Crystal, System, Functional, Remark, "Trap energy ET − EV for the +3/-2 transition, with respect to the a-InGaZnO4 valence band [eV]"
"N replacing O, plus added F, near the interface of an amorphous SiO2 layer on amorphous InGaZnO4", 6.5 Å into the amorphous InGaZnO4 from interface 1, r2SCAN meta-GGA, one site in one model; the glass itself may hold the carrier; includes a wider rearrangement of the stack; an unsure charge correction; its depth differs with its charge; the same calculation in HSE06 missed its lab check, 1.30